Computed values

| Crystal | Symmetry | Case | Method | Remark | Result |
|---|---|---|---|---|---|
| TaZr | P4/nmm, No. 129 | - | HSE03 | - | Debye temperature from elastic constants 265.9 K |
| Al₄CdZn₃As₄O₄ | P1, No. 1 | - | HSE06 | - | density 4.736 g/cm3; average nearest-neighbor distance ⟨dNN⟩ 2.031 angstrom; lattice parameter a 6.079 angstrom; b 6.332 angstrom; unit cell dimension c 7.112 angstrom; average distance from Zn to its 3 nearest neighbors 2.108 angstrom |
| Bi₂ScO₄Br | P4/mmm, No. 123 | - | r²SCAN | - | me* 0.26 m_e |
| Ga₇P₃N₂Sb₂ | R3m, No. 160 | - | GGA-PBEsol | - | ΔHf -0.07 eV per atom |
| BiZnBaF | P4/nmm, No. 129 | - | r²SCAN | doubtful | unit cell dimension c 9.764 angstrom |
| AgCd | P4/nmm, No. 129 | - | GGA-PBEsol | - | D(E) averaged from about 0.2 eV below to about 0.2 eV above EF 0.254 states/eV per atom; mean Fermi speed 12.63 10⁵ m/s; polarization-averaged intraband plasma energy 8.882 eV; ħω_p,ab 9.069 eV; Drude plasma frequency for light polarized along c 8.496 eV; directionally averaged resistivity–mean free path product 9.297 10⁻¹⁶ Ω m² |
| TlSe-type InGaTe2 | I4/mcm | at 1 GPa | GGA-PBEsol | doubtful | softest optical mode frequency at q = 0 (negative if unstable) -49.87 1/cm |
| Sn₂Ca | P3̄m1, No. 164 | - | PET-MAD-S 1.6 (machine-learned potential) | - | atomic volume 30.0 A^3/atom |
| Ni₂La₂Ca | P2/m, No. 10 | - | vdW-DF-cx | - | D(E) averaged from about 0.4 eV below to about 0.4 eV above EF 0.912 states/eV per atom |
| PbSn₅As₆ | Cm, No. 8 | fixed Sn₅GeAs₆ cell | r2SCAN+D3(BJ) | without LO-TO splitting | ω_max(Γ) 234 1/cm |
| NiRuSr | Imma, No. 74 | - | HISS | - | D(E) averaged from about 0.2 eV below to about 0.2 eV above EF 0.556 states/eV per atom |
| IrSr₂Ge | Amm2, No. 38 | - | WC | doubtful: it includes the strain energy of another functional's geometry | ΔHf -0.47 eV per atom |